First-principles data

the reaction SiCl3* → SiCl2* + Cl* on Si-terminated ZrSi2(021) (axes c < a < b) was studied in rev-vdW-DF2 (remark: the barrier may be too low, as DFT didn't follow the whole path), where its Cl-Si distance in the transition state (breaking bond) equals 2.75 Å, its magnitude of the transition state's imaginary frequency (rigid slab) equals 43 cm-1, its net Bader charge on the adsorbate in the transition state equals -0.79 e and its zero-point correction to the forward barrier equals -0.03 eV.

Within rev-vdW-DF2, the dissociation of SiHCl3* into SiHCl2* and Cl* on Si-terminated hexagonal MoSi2(10-11) (remark: the saddle is mainly another motion than the bond's breaking; further bonds break past the saddle) is found to have a Cl-Si distance in the transition state (breaking bond) of 2.06 Å, a magnitude of the transition state's imaginary frequency (rigid slab) of 120 cm-1, a net Bader charge on the adsorbate in the transition state of -0.13 e and a zero-point correction to the forward barrier of -0.05 eV.

SiBr2Cl(ads) → SiBr2(ads) + Cl(ads) on Si-terminated NbSi2(10-12) was studied in rev-vdW-DF2, where its Cl-Si distance in the transition state (breaking bond) equals 2.40 Å, its magnitude of the transition state's imaginary frequency (rigid slab) equals 23 cm-1, its net Bader charge on the adsorbate in the transition state equals -0.63 e and its zero-point correction to the forward barrier equals -0.01 eV.

Within rev-vdW-DF2, the dissociation of adsorbed SiCl2 into adsorbed SiCl and Cl on Co/Si-terminated CoSi(100) with 10.2 preadsorbed O atoms per nm² (slab area 1.17 × 10⁻¹⁴ cm² per cell) (remark: the layer has a lower arrangement that the search missed; the saddle has no imaginary mode on a rigid slab; the surface itself rearranges; the layer rearranges into a lower form than its reference; may include a further rebuilding of the surface) is found to have a Cl-Si distance in the transition state (breaking bond) of 2.61 Å and a net Bader charge on the adsorbate in the transition state of -0.14 e.

the reaction SiH2Cl2* → SiH2Cl* + Cl* on Si-terminated C49-TiSi2(021) (axes a < c < b) was studied in rev-vdW-DF2 (remark: DFT didn't follow the whole path), where its Cl-Si distance in the transition state (breaking bond) equals 2.56 Å, its magnitude of the transition state's imaginary frequency (rigid slab) equals 89 cm-1, its net Bader charge on the adsorbate in the transition state equals -0.71 e and its zero-point correction to the forward barrier equals -0.06 eV.

Within rev-vdW-DF2, SiClI(ads) → SiI(ads) + Cl(ads) on Si-terminated NiSi2(111) is found to have a Cl-Si distance in the transition state (breaking bond) of 2.40 Å, a magnitude of the transition state's imaginary frequency (rigid slab) of 101 cm-1, a net Bader charge on the adsorbate in the transition state of -0.35 e and a zero-point correction to the forward barrier of -0.01 eV.

the reaction SiClI2* → SiI2* + Cl* on Ni/Si-terminated NiSi(111) was studied in rev-vdW-DF2, where its Cl-Si distance in the transition state (breaking bond) equals 2.77 Å, its magnitude of the transition state's imaginary frequency (rigid slab) equals 30 cm-1, its net Bader charge on the adsorbate in the transition state equals -0.43 e and its zero-point correction to the forward barrier equals -0.01 eV.

Within rev-vdW-DF2, bond scission in SiH2Cl2* yielding SiH2Cl* + Cl* on Si-terminated CoSi2(111) after adsorption of an additional 16.1 Si atoms nm⁻² (slab area 1.12 × 10⁻¹⁴ cm² per cell) is found to have a Cl-Si distance in the transition state (breaking bond) of 2.22 Å, a magnitude of the transition state's imaginary frequency (rigid slab) of 122 cm-1, a net Bader charge on the adsorbate in the transition state of -0.33 e and a zero-point correction to the forward barrier of -0.03 eV.

the reaction SiHCl2* → SiHCl* + Cl* on Mo(321) was studied in rev-vdW-DF2, where its Cl-Si distance in the transition state (breaking bond) equals 2.60 Å, its magnitude of the transition state's imaginary frequency (rigid slab) equals 117 cm-1, its net Bader charge on the adsorbate in the transition state equals -1.01 e and its zero-point correction to the forward barrier equals -0.01 eV.